DFT results

r2SCAN gives La2Cr4SiGe3C2 [I4mm, tetragonal] an average DOS within approximately ±0.4 eV of the Fermi level of 0.486 states/eV per atom, a spin polarization ratio near the Fermi energy of 14.37 % and a maximum site-projected spin moment of 1.853 Bohr magnetons.
PBEsol gives MgCd2HgS4 [I-42m, tetragonal] a volume per atom of 24.3 A^3/atom.
HSE06 gives HfNbPtS6 [P3m1] (remark: doubtful: it includes the strain energy of another functional's geometry) a formation energy of -1.07 eV/atom.
optB88-vdW gives Ta2NbRu2Cu [P4mm, tetragonal] an average DOS within approximately ±0.2 eV of the Fermi level of 0.775 states/eV per atom.
r2SCAN predicts that MgTi2Sn [P4/mmm, tetragonal] has a volume per atom of 18.6 A^3/atom.
r2SCAN predicts that SrLa2AlO [P4/mmm] has a formation energy of -1.38 eV/atom.
PBEsol predicts that Ti2Pt2SiGe [P-4m2, tetragonal] has a volume per atom of 16.9 A^3/atom.
r2SCAN gives MgScAu2 [P63/mmc, hexagonal] a density of 10.00 g/cm³, an average nearest-neighbor distance of 2.768 Å, a lattice parameter a of 4.546 Å, a unit-cell parameter c of 8.593 Å and a minimum Au–neighbor distance d_min of 2.728 Å.
HSE06 predicts that CaNiAlSi2 [I-4m2] has a compression modulus of 101 GPa.
MACE-MPA-0 (machine-learned potential) predicts that YRu2P2 [I4/mmm, tetragonal] (cell parameters taken from ScRu2P2) has a lowest Γ-point phonon frequency excluding acoustic modes (imaginary reported as negative) of 135.4 cm^-1.
r2SCAN predicts that InGa2AlP4 [R3m] has a formation energy of -0.52 eV/atom.
r2SCAN+D3(BJ) gives Ga5Al3TeSe7 [P3m1, trigonal] ((0001) biaxial strain, ε = -1.5%) a volume per atom of 24.8 A^3/atom.
DD-PBE0 predicts that Cs3Au3P2 [R-3m, rhombohedral] (uniaxially strained by +0.75% along [11-20]) has a calculated direct band gap of 2.056 eV.
vdW-DF-cx gives Ti3RuAg4 [P4/mmm, tetragonal] an average DOS within approximately ±0.2 eV of the Fermi level of 0.821 states/eV per atom, a spin polarization ratio near the Fermi energy of 4.60 % and a maximum site-projected spin moment of 0.704 Bohr magnetons.
EAM (force field) predicts that TiPtAuCu [I-4m2, tetragonal] (remark: without LO-TO splitting) has a maximum zone-center phonon frequency (no LO-TO splitting) of 254 cm^-1.
PET-OMat-S (machine-learned potential) gives Be2Zn4Se2TeS3 [Cm, monoclinic] a G_Hill of 34.01 GPa, a polycrystalline Young's modulus (Hill) of 86.61 GPa, a maximum zone-centre phonon frequency ω_max of the modelled cell of 514.8 cm^-1, a ΔH_mix relative to BeZn2SeTe2 (P3m1) and BeZn2SeS2 (P3m1) of 3.792 meV atom⁻¹, an isotropic Poisson ratio (VRH) of 0.273 and a longitudinal sound speed in the polycrystalline material of 4.967 km s⁻¹.